Calculated properties

DFT-HSE06 gives a nickel interstitial (Niᵢ) in alpha-aluminium oxide (charge state +1, total spin 1/2, approximate point group Ci (-1)) a total spin population on the Al atoms of -0.01 electrons, a total spin population on the Ni atoms of 0.91 electrons and a total spin population on the O atoms of 0.10 electrons.